Within HSE06 hybrid DFT, a vanadium atom occupying a W lattice site (site 5 of 5) in W5MoIr5Cu (Pm, monoclinic) (1 in 10) is found to have a density of electronic states g(E) within roughly 0.4 eV on either side of the Fermi level of 0.481 states/eV per atom. Within HSEsol, a neutral C interstitial in LaFeRuGe2 (I-4m2) (25-atom cell) is found to have a density of electronic states g(E) within roughly 0.4 eV on either side of the Fermi level of 0.362 states/eV per atom. Neutral Ni on the Hf site in HfRh4NiZn2 (P4/mmm, tetragonal) (32-atom cell) was studied in GGA-PBEsol, where its density of electronic states g(E) within roughly 0.4 eV on either side of the Fermi level equals 0.861 states/eV per atom, its near-EF spin polarization equals -25.12 %, its total spin moment ms of the cell equals 8.693 Bohr magnetons and its largest single-site spin moment (m_max) equals 0.882 Bohr magnetons. A Nb atom occupying a Ta lattice site in HfTaFe4 (F-43m, cubic) (25% Nb) was studied in rev-vdW-DF2, where its density of electronic states g(E) within roughly 0.4 eV on either side of the Fermi level equals 1.146 states/eV per atom, its near-EF spin polarization equals -17.89 %, its total spin moment ms of the cell equals 22.57 Bohr magnetons and its largest single-site spin moment (m_max) equals 1.591 Bohr magnetons. Within r²SCAN+SOC, Y3Sb2Se (P-3m1, trigonal) is found to have a density of electronic states g(E) within roughly 0.4 eV on either side of the Fermi level of 0.296 states/eV per atom. A neutral N vacancy in Hf4InGeN2 (P-6m2) (32-atom cell) was studied in GGA-PBEsol, where its density of electronic states g(E) within roughly 0.4 eV on either side of the Fermi level equals 0.443 states/eV per atom. Within GGA-PBEsol, Be substituting for Si in Hf3Si2 (P4/mbm) (1 in 12) is found to have a density of electronic states g(E) within roughly 0.4 eV on either side of the Fermi level of 0.674 states/eV per atom. Within GGA-PBEsol, neutral Y on the Ga site in SrYGa (P4/nmm, tetragonal) (24-atom cell) is found to have a density of electronic states g(E) within roughly 0.4 eV on either side of the Fermi level of 0.878 states/eV per atom. ordered Ge0.5SiSn0.5C (P6_3mc, hexagonal) was studied in HSE06 hybrid DFT, where its density of electronic states g(E) within roughly 0.4 eV on either side of the Fermi level equals 0.092 states/eV per atom. Within HSE12s, CePd2In8 (C2/m) is found to have a density of electronic states g(E) within roughly 0.4 eV on either side of the Fermi level of 0.459 states/eV per atom. Within BEEF-vdW, Au2As4OF23 (P1, triclinic) is found to have a density of electronic states g(E) within roughly 0.4 eV on either side of the Fermi level of 0.101 states/eV per atom. Within vdW-DF2, ordered Ba0.5Sr0.5Ge (Pmc2_1, orthorhombic) is found to have a density of electronic states g(E) within roughly 0.4 eV on either side of the Fermi level of 0.454 states/eV per atom.